Calculated properties

Formula, Space group, Method, Result
Ta2V2GaGe, C2/m, PET-OMat-S (machine-learned potential), average volume per atom 15.3 A^3/atom
ScCuOS, P4/nmm, r²SCAN, E_f -2.11 eV/atom